DFT results

Calculations on a neutral Au vacancy (site 2 of 2) in Sr2Au3Bi [Fmmm] (36-atom cell, from the pure elements) with r2SCAN yield a defect formation energy of 1.02 eV.

Calculations on a neutral Se antisite on the S site (site 2 of 7) in Sn₃HfS₇Se [Cm, monoclinic] (pure-element reservoirs, 24-atom supercell) with BEEF-vdW (remark: doubtful: it includes the strain energy of another functional's geometry) yield a defect formation energy of 0.33 eV.

With TM, we obtain for a neutral H interstitial in Co₆NbTi [Fm3̄m, cubic] (pure-element reservoirs, 32-atom supercell) (remark: doubtful: it includes the strain energy of another functional's geometry) a defect formation energy of -0.37 eV.

Calculations on a neutral In self-interstitial in AlGa₂InAs₄ [I4̄, tetragonal] (pure-element reservoirs, 40-atom supercell) with r2SCAN+D3(BJ) yield a defect formation energy of 4.26 eV.

With r2SCAN, we obtain for a neutral Sn vacancy in SnGe₅ [P3̄m1, trigonal] (Ge-rich environment, 36 atoms per supercell) a defect formation energy of 0.29 eV.

Calculations on a neutral Pd vacancy (site 6 of 7) in ZnPd₁₄As [Amm2, orthorhombic] (pure-element reservoirs, 32-atom supercell) with optB88-vdW (remark: doubtful: it includes the strain energy of another functional's geometry) yield a defect formation energy of 0.66 eV.

Calculations on a neutral H interstitial in ScNaRb₂Br₆ [I4/m, tetragonal] (pure-element reservoirs, 30-atom supercell) with LDA (remark: doubtful: it includes the strain energy of another functional's geometry) yield a defect formation energy of 2.33 eV.

Calculations on a neutral Cl vacancy (site 2 of 2) in Tl₂CuAgCl₆ [I4/mmm, tetragonal] (pure-element reservoirs, 30-atom supercell) with HSE06 (remark: doubtful: it includes the strain energy of another functional's geometry) yield a defect formation energy of 0.76 eV.

Calculations on a neutral Zn vacancy (site 2 of 4) in Ga₄Zn₇Ag [P3̄m1, trigonal] (pure-element reservoirs, 48-atom supercell) with PET-MAD-S 1.6 (machine-learned potential) (remark: doubtful: it relaxed to a cell whose proportions differ from the given one's by over 8%) yield a defect formation energy of 0.23 eV.

Calculations on a neutral C self-interstitial in Si₇C [I4̄2m, tetragonal] (Si-rich environment, 32 atoms per supercell) with LDA (remark: doubtful: it includes the strain energy of another functional's geometry) yield a defect formation energy of 1.92 eV.

With PET-MAD-S 1.6 (machine-learned potential), we obtain for a neutral Au vacancy in Mg3Y3Au2Cu [P31m] (27-atom cell, from the pure elements) a defect formation energy of 2.44 eV.

With HSE06, we obtain for a neutral Zr vacancy in SnZr₃Te₈ [P6₃mc, hexagonal] (pure-element reservoirs, 24-atom supercell) (remark: doubtful: it includes the strain energy of another functional's geometry) a defect formation energy of 3.72 eV.

With MS-PBEl, we obtain for a neutral Au antisite on the Pt site (site 3 of 3) in AuPt₃La₄ [Pmm2, orthorhombic] (pure-element reservoirs, 32-atom supercell) (remark: doubtful: it includes the strain energy of another functional's geometry) a defect formation energy of 0.39 eV.

With r2SCAN+D3(BJ)-ATM, we obtain for a neutral Mg antisite on the Ag site (site 1 of 3) in Ga₃Ag₄MgSr₂ [P4̄m2, tetragonal] (pure-element reservoirs, 30-atom supercell) a defect formation energy of -0.04 eV.

Calculations on a neutral Rh vacancy (site 1 of 2) in Al₅PtRh₄ [P4/mmm, tetragonal] (pure-element reservoirs, 40-atom supercell) with BLYP (remark: doubtful: it includes the strain energy of another functional's geometry) yield a defect formation energy of 1.35 eV.

Calculations on a neutral Mg vacancy (site 2 of 3) in Cd₃Mg₃S₂Se₄ [Cm, monoclinic] (pure-element reservoirs, 36-atom supercell) with HSE06 (remark: doubtful: it includes the strain energy of another functional's geometry) yield a defect formation energy of 6.07 eV.

Calculations on a neutral Pd antisite on the Sc site in Zn₄PdSc [F4̄3m, cubic] (pure-element reservoirs, 24-atom supercell) with r2SCAN+SOC yield a defect formation energy of -0.09 eV.

With HSE06, we obtain for a neutral S vacancy (site 1 of 3) in Zn₄Mg₂S₃Se₃ [Cm, monoclinic] (pure-element reservoirs, 24-atom supercell) (remark: doubtful: it includes the strain energy of another functional's geometry) a defect formation energy of 4.01 eV.

With r2SCAN, we obtain for a neutral Cs vacancy (8-fold site) in OsCs₃O₄ [I4/mmm, tetragonal] (pure-element reservoirs, 32-atom supercell) (remark: doubtful: the cell's symmetry or starting geometry may have kept it from a lower structure) a defect formation energy of 2.01 eV.

Calculations on a neutral Bi antisite on the Sc site in BiScO₃ [R3̄, rhombohedral] (pure-element reservoirs, 30-atom supercell) with PBEsol yield a defect formation energy of 6.23 eV.

With r2SCAN-L, we obtain for a neutral Rh antisite on the Ga site (next to 4 Fe and 8 Rh) in Ga₂AuRh₄Fe [P4/mmm, tetragonal] (pure-element reservoirs, 32-atom supercell) (remark: doubtful: it includes the strain energy of another functional's geometry) a defect formation energy of 2.11 eV.

With MACE-MPA-0+D3(BJ) (machine-learned potential), we obtain for a neutral O interstitial in SnHf₃Se₈ [P2/m, monoclinic] (pure-element reservoirs, 24-atom supercell) a defect formation energy of -1.90 eV.

Calculations on a neutral Au antisite on the Ni site in Au₆NiMg [P4/mmm, tetragonal] (pure-element reservoirs, 32-atom supercell) with r2SCAN yield a defect formation energy of -0.43 eV.

Calculations on a neutral Co vacancy in PtCoWTi [Pmmm, orthorhombic] (pure-element reservoirs, 32-atom supercell) with SevenNet-l3i5 (machine-learned potential) (remark: doubtful: it relaxed to a cell whose proportions differ from the given one's by over 8%) yield a defect formation energy of 1.45 eV.

With r2SCAN, we obtain for a neutral Ge antisite on the Se site (site 3 of 5) in Ge₇SSe₅Te [Cm, monoclinic] (pure-element reservoirs, 42-atom supercell) (remark: doubtful: it includes the strain energy of another functional's geometry) a defect formation energy of 1.55 eV.

Calculations on a neutral W antisite on the Te site (site 1 of 4) in Mo₃WS₄Te₄ [Cm, monoclinic] (pure-element reservoirs, 24-atom supercell) with PET-OMAD-S (machine-learned potential) (remark: doubtful: it includes the strain energy of another functional's geometry) yield a defect formation energy of 4.92 eV.

With rev-vdW-DF2, we obtain for a neutral Te antisite on the Hg site (site 3 of 5) in Hg₅CdSe₂Te₄ [Cm, monoclinic] (pure-element reservoirs, 36-atom supercell) (remark: doubtful: it includes the strain energy of another functional's geometry) a defect formation energy of 1.43 eV.

With LDA, we obtain for a neutral Ge vacancy (4-fold site) in AlZn₄Sr₂Ge₃ [P4̄m2, tetragonal] (pure-element reservoirs, 30-atom supercell) (remark: doubtful: it includes the strain energy of another functional's geometry) a defect formation energy of 1.48 eV.

Calculations on a neutral F interstitial in ordered ZnSe₀.₁₂₅Te₀.₈₇₅ [Cm, monoclinic] (pure-element reservoirs, 32-atom supercell) with LDA (remark: doubtful: it includes the strain energy of another functional's geometry) yield a defect formation energy of -2.15 eV.

Calculations on a neutral Rh vacancy (4-fold site) in Mg4Rh7As6 [Im-3m] (34-atom cell, from the pure elements) with MACE-MPA-0 (machine-learned potential) yield a defect formation energy of 1.34 eV.

With r2SCAN, we obtain for a neutral P vacancy in EuLiPSe₄ [Ama2, orthorhombic] (pure-element reservoirs, 28-atom supercell) a defect formation energy of 1.87 eV.

With MACE-MPA-0 (machine-learned potential), we obtain for a neutral H interstitial in Sn₇CdO₈ [Pmm2, orthorhombic] (pure-element reservoirs, 32-atom supercell) (remark: doubtful: it includes the strain energy of another functional's geometry) a defect formation energy of 0.42 eV.